We ran r²SCAN+rVV10//rev-vdW-DF2 on the reaction (Cp)* → cyclo[CCHCHCHCH]* + H* on Al-terminated Ni2Al3(10-11) (remark: not checked against measurements) and found that its surface reaction energy ΔE, each adsorbate in its own cell is 0.00 eV.
When a surface O atom (bonded to H and Si, and to Si of the adsorbate; donating an H bond to O; level with the adsorbate-free surface's top heavy atom) beside intact adsorbed SiF2 on Si(100)-(2×1) slab with one OH at the same end of every dimer in a row and one H at the opposite end (0.85 nm⁻² coverage) is calculated with PBEsol ΔSCF on r²SCAN+rVV10 geometries (remark: its lab check passed, but had no case like this; the surface is metastable, as it has a lower form; at best metastable, as a reacted form is lower), the O 1s core-level binding energy (CLBE, from the surface's pre-adsorption vacuum level, aligned to one measured peak) is 537.62 eV.
We ran HSE06-D3(BJ)//r²SCAN+rVV10 on the ligand transfer O* + TaF5 → O-TaF4* + F*, which hands F to a top In atom (originally bonded to 5 O) on clean In₂O₃(111) slab with the bixbyite structure (1.78 nm^2 surface supercell) (remark: not checked against measurements; a higher saddle may lie on the way; the barrier may be largely the molecule's release from another site; the ligand ends on another atom) and found that its E_a from the adsorbed state is 1.19 eV, its transition-state energy relative to the separated reactants is -1.66 eV, its reverse activation barrier, E_a,rev is 0.51 eV and its overall energy barrier (largest energy rise from any state to any later state) is 1.19 eV.
We ran DD-RSH-CAM + a hydrogenic model with r²SCAN's band mass on the Agᵢ defect in zinc-blende GaSb (F4̄3m, cubic) (remark: an unsure finite-size correction; a lower state may be missing; spin-orbit coupling matters here, and is left out; less sure for a partly filled d or f shell; this method missed its lab check) and found that its (+/0) level relative to the valence band maximum is 1.01 eV and its donor ionization energy (+/0) is 0.00 eV.
When the band of the bend of OH bonded to Hf and Si (one mode per cell) at the reacting site before the step O-HfI3* + NH3 → O-HfI2(NH2)* + HI (earlier: HfI4 binds at O-H and loses I as HI) on α-cristobalite SiO₂(101) slab bearing 4.9 single silanols (≡Si-OH) per square nanometer of surface (supercell cross-section 1.6 nm²) is calculated with PBEsol (remark: not checked against measurements; rough, from few k-points), the in-plane infrared intensity I_x + I_y per cell is 88 km/mol.
We ran rev-vdW-DF2 on the reaction Ti(N(CH3)2)2Cl2* → Ti(CH3NCH2)(N(CH3)2)Cl2* + H* on Si-terminated C54-TiSi2(111) precovered with 13.9 H per nm² (cell cross-section 1.36 nm^2) (remark: this method missed its lab check on clean surfaces' barriers; the surface itself rearranges; may include a further rebuilding of the surface) and found that its E_a from the adsorbed reactant is 1.41 eV and its transition-state energy relative to the gas-phase reactant is 0.75 eV.
When a C atom (in C12H10Co2O6; bonded to O, C and 2 Co) of reacted dicobalt hexacarbonyl tert-butylacetylene (rearranged) on bare (1̄11) surface of monoclinic ZrO₂ (0.75 nm⁻² coverage) is calculated with r²SCAN ΔSCF on r²SCAN+rVV10 geometries (remark: not checked against measurements; other products may be lower), the initial-state part of the C 1s shift (relative to C bonded to O and Co in gaseous CCTBA, a mean over 6 such atoms) is 0.16 eV.
We ran LDA on polar orthorhombic (Pca21) Hf₀.₅Zr₀.₅O₂ with C on 1.56% of the anion sites and compensating vacancies on 1.56% of the O sites (no applied stress, random alloy modelled by one Hf₁₆Zr₁₆CO₆₂ SQS, single-domain, axis convention: 1 the longest axis, 3 parallel to P on the fluorite-referenced branch) (remark: not checked against measurements) and found that its piezoelectric coefficient e33 is -1.21 C/m2, its piezoelectric coefficient e31 is -0.88 C/m2, its piezoelectric coefficient e32 is -1.24 C/m2, its piezoelectric coefficient e15 is -0.07 C/m2 and its piezoelectric coefficient e24 is 0.92 C/m2.